Calculated properties

According to OFR2, a two-dimensional structure of AlB₇N₄P₄ (Cm, monoclinic) (1-layer) has a density of states within about 0.2 eV of the Fermi energy of 0.054 states/eV per atom.

At the r2SCAN level, a sheet of PtSnNb2S8 (Pm) (1 layer) shows a density of states within about 0.2 eV of the Fermi energy of 0.332 states/eV per atom.

At the r2SCAN+SOC level, Sc₂Zn₂Sn (P4/mbm, tetragonal) (remark: doubtful) shows a density of states within about 0.2 eV of the Fermi energy of 0.424 states/eV per atom.

At the PBEsol level, the (110) MgSc₂Zn surface (P4mm, tetragonal) (11.1 Å thick film) shows a density of states within about 0.2 eV of the Fermi energy of 1.207 states/eV per atom.

At the HSE06 level, Zr₂Rh₂Ag (P4/mbm, tetragonal) (remark: doubtful) shows a density of states within about 0.2 eV of the Fermi energy of 0.602 states/eV per atom.

At the r2SCAN level, the (100) Sr₂MgIn₂ surface (P4/mbm, tetragonal) (11.9 Å thick film) shows a density of states within about 0.2 eV of the Fermi energy of 0.628 states/eV per atom.

According to HSE06, the (111) In₃Sn surface (Pm3̄m, cubic) (5.4 Å thick film) (remark: doubtful) has a density of states within about 0.2 eV of the Fermi energy of 0.338 states/eV per atom.

At the PBEsol+SOC level, NdRhSi₃ (I4mm, tetragonal) shows a density of states within about 0.2 eV of the Fermi energy of 1.095 states/eV per atom, a largest local spin magnetic moment μ_spin of 2.947 μB and a maximum absolute m_orb over all atomic sites of 2.015 μB.

According to vdW-DF, the (112̄0) BaCaPt₂Ga₂ surface (P3̄m1, trigonal) (6.6 Å thick film) (remark: doubtful) has a density of states within about 0.2 eV of the Fermi energy of 0.575 states/eV per atom.

According to HSE06, Y3Au2Ga (P4/mmm) has a density of states within about 0.2 eV of the Fermi energy of 0.454 states/eV per atom.

At the BLYP level, Hf₂CoNi₆ (C2/m, monoclinic) shows a density of states within about 0.2 eV of the Fermi energy of 1.000 states/eV per atom, a spin polarization P close to the Fermi level of -13.80 % and a largest local spin magnetic moment μ_spin of 0.372 μB.

At the optB88-vdW level, a two-dimensional structure of MoReS₄ (Pc, monoclinic) (1-layer) shows a density of states within about 0.2 eV of the Fermi energy of 0.599 states/eV per atom.

At the WC level, the (101̄0) SrAgCu₂Sb₂ surface (P3̄m1, trigonal) (11.4 Å thick film) shows a density of states within about 0.2 eV of the Fermi energy of 0.466 states/eV per atom.

According to HSE06, the (010) Rh₃Zn₂Al surface (Cmmm, orthorhombic) (6.3 Å thick film) has a density of states within about 0.2 eV of the Fermi energy of 0.362 states/eV per atom.

According to vdW-DF2, the (010) TiCoNi₄Al₄ surface (Cm, monoclinic) (8.1 Å thick film) has a density of states within about 0.2 eV of the Fermi energy of 0.627 states/eV per atom.

At the HSE06 level, a thin (010)-oriented layer of TaIr₂ (approx. thickness 12 Å, Au instead of the outermost Ir) shows a density of states within about 0.2 eV of the Fermi energy of 0.320 states/eV per atom.